{"formula": "ordered Sc0.125Al0.875N", "sg": "Cm, no. 8", "case": "Pd on the Sc site (Pd_Sc), an ordered alloy", "xc": "r²SCAN", "distance from the Pd atom to its nearest neighbour, N (charge -1) [Å]": 2.13, "displacement of the Pd atom from the lattice site (charge -1) [Å]": 0.10, "distance from the Pd atom to its nearest neighbour, N (charge -2) [Å]": 2.13, "displacement of the Pd atom from the lattice site (charge -2) [Å]": 0.43, "distance from the Pd atom to its nearest neighbour, N (charge -3) [Å]": 2.15, "displacement of the Pd atom from the lattice site (charge -3) [Å]": 0.51}
{"formula": "Si2CN4", "sg": "Aea2", "case": "Pd on Si's site", "xc": "r²SCAN", "distance from the Pd atom to its nearest neighbour, N (charge -2) [Å]": 2.09, "displacement of the Pd atom from the lattice site (charge -2) [Å]": 0.59, "distance from the Pd atom to its nearest neighbour, N (charge -3) [Å]": 2.10, "displacement of the Pd atom from the lattice site (charge -3) [Å]": 0.86, "distance from the Pd atom to its nearest neighbour, N (charge -4) [Å]": 2.06, "displacement of the Pd atom from the lattice site (charge -4) [Å]": 0.65}